Simulation summary

1. cubic spinel cadmium indate, at 4 GPa: DD-r2SCANH computed min. direct gap 3.380 eV
2. SrMg2NiF8 [P2/m], spins 120° spiral: GGA-PBEsol maximum local spin moment 1.652 μB, energy relative to the FM-initialized state -0.619 meV per Ni atom